DFT results

compound, symmetry, case, functional, volume [Å³/atom]
RbPb3O6, Cm, no spin, r2SCAN meta-GGA, 20.9
UAsN, I4/mmm, -, r2SCAN+rVV10, 17.9